Simulation summary

Crystal  Space group  Functional  Net magnetic moment [μB/atom]
RaAmTa2O7  Immm, orthorhombic  DFT (r2SCAN)  0.00
UCo2  Fd-3m, cubic  DFT (r2SCAN)  0.27
BeVF4  Cmcm, orthorhombic  r2SCAN+U  0.00
Cs5AmO6  C2/m, monoclinic  DFT (r2SCAN)  0.17
Cs3Ce2ScS6  C2/m  r2SCAN+rVV10  0.17
LiPuBr4  P2/m, monoclinic  r2SCAN+rVV10  0.00
Sc3Co4Ga2  C2/m, monoclinic  DFT (r2SCAN)  0.55
Ti6SnBi  Pm-3, cubic  DFT (r2SCAN)  0.77
Ca2ScOsO6  P21/c  DFT (r2SCAN)  0.00
Tl3MoF6  R-3m  r2SCAN+U  0.30
Ti2VIr5  Pbam, orthorhombic  DFT (r2SCAN)  0.00
Fr3UF7  Cm  r2SCAN+U  0.18
Ti2Fe2Zn  Immm, orthorhombic  DFT (r2SCAN)  0.31
SrMnF4  Cmc21, orthorhombic  r2SCAN+U  0.00
FeNi6Rh2  C2/m, monoclinic  DFT (r2SCAN)  1.05
TlCu5V3O13  P-1, triclinic  DFT (r2SCAN)  0.00
Rb2MoF6  P-3m1, trigonal  r2SCAN+U  0.22
Rb2NaCu2Cl6  C2/m, monoclinic  r2SCAN+U+rVV10  0.09
Zr6CoAl2  P-62m, hexagonal  DFT (r2SCAN)  0.14
ScTi5Zn6  C2/m, monoclinic  DFT (r2SCAN)  0.00
K2U2HfSe6  C2/m  r2SCAN+rVV10  0.55
Li2Ni2PdO6  C2/m, monoclinic  r2SCAN+U  0.00
FrEuSb  P4/nmm, tetragonal  r2SCAN+rVV10  2.33
Zr3RhCu2  P4/mmm, tetragonal  DFT (r2SCAN)  0.14